CuBi3O6 in P2/m, monoclinic by PBEsol+U => cell volume per atom 14.4 Å³/atom
Pt2HgSn4 in R-3m by r2SCAN => cell volume per atom 23.4 Å³/atom
MnIr2Al4 in R-3m, rhombohedral by SevenNet-0 (machine-learned potential) => cell volume per atom 15.2 Å³/atom
Cs2Sc2As2O in I4/mmm by r2SCAN+rVV10 => cell volume per atom 26.2 Å³/atom
ScAgCu4 in F-43m, cubic by HSE06 => cell volume per atom 14.4 Å³/atom
Zr3Bi2Sb in Cmcm, orthorhombic, -3% uniaxial strain parallel to [010] by PET-MAD-S 1.6 (machine-learned potential) => cell volume per atom 24.4 Å³/atom
CsRbCdNiF6 in F-43m, no spin by PBEsol => cell volume per atom 15.4 Å³/atom
RuCu3Co5 in I-4m2, tetragonal by PET-OMat-S (machine-learned potential) => cell volume per atom 13.9 Å³/atom